Computed values

Within HSE06, ordered BaCaCdAs0.5P0.5Bi (Cm) is found to have a mean nearest-neighbour (NN) distance of arsenic for a coordination number of 8 of 3.125 Å and a mean nearest-neighbour (NN) distance of phosphorus for a coordination number of 8 of 3.090 Å.
Li9SbAs2 (Immm) was studied in r²SCAN, where its mean nearest-neighbour (NN) distance of arsenic for a coordination number of 8 equals 2.668 Å.
ordered MoAs0.75P0.25 (Pm) was studied in r²SCAN, where its mean nearest-neighbour (NN) distance of arsenic for a coordination number of 8 equals 2.678 Å and its mean nearest-neighbour (NN) distance of phosphorus for a coordination number of 8 equals 2.630 Å.